Calculated properties

* ML WSe2/Ru (10-11): r²SCAN+rVV10 with HSE06 band edges (remark: this method failed a lab check: a barrier's change between two contacts, against spectra) n-type SBH 0.887 eV, p-type SBH 0.863 eV